DFT results

When Zn2Pt6V3Nb (space group #107) is calculated with DFT (PBEsol), the enthalpy of formation is -0.60 eV atom⁻¹.
We ran BEEF-vdW on Bi2Te2O7 (space group #12) and found that its enthalpy of formation is -1.19 eV atom⁻¹.